Simulation summary

Task: estimate the r²SCAN-L result for trigonal Mo3 Nb1 Se7 Te1 (space group No. 156) (+1% biaxial strain in the (0001) plane) (remark: doubtful: the average over energy may be far from the value at the Fermi level itself, and can even change the other way).
Answer: N(E) within ~0.4 eV of EF 0.258 states/eV per atom

Q: What does r²SCAN+rVV10 give for orthorhombic Co1 Rh1 Si1 Ti1 (space group No. 65) (+2% biaxial strain in the (001) plane, other dimensions held)?
A: The N(E) within ~0.4 eV of EF is 0.600 states/eV per atom.

Q: What does WC give for monoclinic Ag3 Au2 Mg2 Pd5 (space group No. 8) (at 2.5 GPa)?
A: The N(E) within ~0.4 eV of EF is 0.355 states/eV per atom.

Task: estimate the r²SCAN+rVV10 result for triclinic Mg3 Sn3 Ta1 Zn3 Zr2 (space group No. 2) (P-1 order with 44% unlike pairs).
Answer: N(E) within ~0.4 eV of EF 0.410 states/eV per atom

Task: estimate the BLYP result for cubic Cd1 Cr2 Se4 (space group No. 227) (on the lattice of CdCr2S4).
Answer: N(E) within ~0.4 eV of EF 0.174 states/eV per atom, spin polarization near the Fermi level 82.43 % and maximum spin magnetic moment on a single atom 2.979 μ_B

Task: estimate the N12 result for orthorhombic Fe1 Pt5 (space group No. 65) (spins ferromagnetic).
Answer: N(E) within ~0.4 eV of EF 1.042 states/eV per atom, spin polarization near the Fermi level -25.53 % and maximum spin magnetic moment on a single atom 3.050 μ_B

Task: estimate the optPBE-vdW result for ZrMn6GaSn5 (space group P-6m2).
Answer: N(E) within ~0.4 eV of EF 0.643 states/eV per atom, spin polarization near the Fermi level -8.95 % and maximum spin magnetic moment on a single atom 2.344 μ_B

Task: estimate the r²SCAN result for Fe9Se10 (space group P-1).
Answer: N(E) within ~0.4 eV of EF 0.609 states/eV per atom, spin polarization near the Fermi level 5.61 % and maximum spin magnetic moment on a single atom 3.319 μ_B

Q: What does HSE06 give for cubic ordered In0.5Ga0.5As (space group No. 227)?
A: The N(E) within ~0.4 eV of EF is 0.442 states/eV per atom.

Task: estimate the PBEsol result for Ta2Ir5RuGe4 (space group I4/mmm) (+2.4% biaxial strain in the (001) plane).
Answer: N(E) within ~0.4 eV of EF 0.623 states/eV per atom and mean biaxial stress (tension positive) 8.460 GPa

Task: estimate the PBEsol result for monoclinic Cu1 Ni1 P2 Sr1 (space group No. 5).
Answer: N(E) within ~0.4 eV of EF 0.330 states/eV per atom and relative energy E_rel (reference: I-4m2 ordering) -6.627 meV atom⁻¹

Task: estimate the r²SCAN result for HgInGa4S8 (space group P-42m).
Answer: N(E) within ~0.4 eV of EF 0.179 states/eV per atom

Task: estimate the HSE12 result for Fe2ZnAl (space group I4/mmm) (spins alternating (110) planes).
Answer: N(E) within ~0.4 eV of EF 0.374 states/eV per atom, spin polarization near the Fermi level 32.91 % and maximum spin magnetic moment on a single atom 3.229 μ_B

Task: estimate the r²SCAN+rVV10 result for WCr2PtC (space group P4/mmm) (+0.5% biaxial strain in the (001) plane).
Answer: N(E) within ~0.4 eV of EF 0.675 states/eV per atom, maximum spin magnetic moment on a single atom 1.877 μ_B, elastic strain energy 1.053 meV atom⁻¹ and mean biaxial stress (tension positive) 2.593 GPa

Q: What does LDA give for orthorhombic Al6 Ni1 Ru5 (space group No. 65)?
A: The N(E) within ~0.4 eV of EF is 0.618 states/eV per atom.

Q: What does PBEsol give for TiPtGe (space group P4/nmm)?
A: The N(E) within ~0.4 eV of EF is 0.384 states/eV per atom and the relative energy E_rel (reference: F-43m ordering) is 336.7 meV atom⁻¹.

Q: What does r²SCAN give for FeCu12In3 (space group P4/mmm) (+4.5% uniaxial strain along [100], other dimensions held)?
A: The N(E) within ~0.4 eV of EF is 0.377 states/eV per atom, the spin polarization near the Fermi level is -24.67 %, the maximum spin magnetic moment on a single atom is 3.115 μ_B, the elastic strain energy is 11.70 meV atom⁻¹ and the longitudinal stress in uniaxial tension (+) or compression (−) is 6.196 GPa.

Q: What does LDA give for hexagonal Mn3 Nb2 Pd1 (space group No. 194)?
A: The N(E) within ~0.4 eV of EF is 1.011 states/eV per atom.

Q: What does r²SCAN give for PdAg2Cu3Sn6 (space group P3m1) (+2% uniaxial strain along [0001])?
A: The N(E) within ~0.4 eV of EF is 0.351 states/eV per atom, the elastic strain energy is 2.498 meV atom⁻¹ and the longitudinal stress in uniaxial tension (+) or compression (−) is 2.074 GPa.

Q: What does N12 give for tetragonal Al1 Ga4 Ir1 (space group No. 140) (-3.6% biaxial strain in the (001) plane, other dimensions held)?
A: The N(E) within ~0.4 eV of EF is 0.344 states/eV per atom, the elastic strain energy is 39.12 meV atom⁻¹ and the mean biaxial stress (tension positive) is -11.44 GPa.

Q: What does r²SCAN give for hexagonal N2 Sc3 Y1 (space group No. 194) (+2.4% biaxial strain in the (0001) plane, other dimensions held)?
A: The N(E) within ~0.4 eV of EF is 0.778 states/eV per atom, the elastic strain energy is 16.04 meV atom⁻¹ and the mean biaxial stress (tension positive) is 6.100 GPa.

Q: What does HSE12 give for tetragonal Pd1 Sb2 U1 (space group No. 129)?
A: The N(E) within ~0.4 eV of EF is 0.342 states/eV per atom and the maximum spin magnetic moment on a single atom is 2.000 μ_B.

Task: estimate the rev-vdW-DF2 result for monoclinic As3 Cr1 S2 Se6 (space group No. 12).
Answer: N(E) within ~0.4 eV of EF 0.446 states/eV per atom, spin polarization near the Fermi level 3.74 % and maximum spin magnetic moment on a single atom 2.036 μ_B

Task: estimate the PBEsol result for hexagonal Eu1 Ga1 Si1 (space group No. 194).
Answer: N(E) within ~0.4 eV of EF 2.249 states/eV per atom, spin polarization near the Fermi level 83.21 % and maximum spin magnetic moment on a single atom 6.487 μ_B

Q: What does GAM give for orthorhombic Al1 Fe14 Sn1 (space group No. 65)?
A: The N(E) within ~0.4 eV of EF is 0.741 states/eV per atom, the spin polarization near the Fermi level is -51.48 % and the maximum spin magnetic moment on a single atom is 2.697 μ_B.

Q: What does r²SCAN-L give for hexagonal Ag1 Al3 Ni1 Pt1 Zr3 (space group No. 190)?
A: The N(E) within ~0.4 eV of EF is 0.575 states/eV per atom.

Task: estimate the LDA result for monoclinic Mo2 Pt1 Re1 Se8 (space group No. 10).
Answer: N(E) within ~0.4 eV of EF 0.707 states/eV per atom

Q: What does rev-vdW-DF2 give for trigonal S2 Sc3 Te1 (space group No. 164) (at 1 GPa)?
A: The N(E) within ~0.4 eV of EF is 0.602 states/eV per atom.

Q: What does LDA give for ZrCo6P4 (space group P-6m2) (+2.4% biaxial strain in the (10-10) plane)?
A: The N(E) within ~0.4 eV of EF is 0.706 states/eV per atom.

Task: estimate the HSE06 result for trigonal Nb1 Se8 Sn3 (space group No. 164).
Answer: N(E) within ~0.4 eV of EF 0.155 states/eV per atom

Task: estimate the N12 result for ZnAuAg3 (space group Cm) (Cm order with 100% unlike pairs).
Answer: N(E) within ~0.4 eV of EF 0.265 states/eV per atom

Task: estimate the rVV10 result for monoclinic Mo1 Te8 Ti2 Zr1 (space group No. 10).
Answer: N(E) within ~0.4 eV of EF 0.599 states/eV per atom, spin polarization near the Fermi level 5.93 % and maximum spin magnetic moment on a single atom 0.962 μ_B